DFT results

v2-sregTM run on Ti4TaAl5 (space group P2/m), (110) surface, 10.3 Å film finished: work function = 3.9 eV
DFT-r2SCAN run on Cu₄Pt₅(100) surface (space group I4/mmm), 16.1 Å thick film finished: work function = 4.9 eV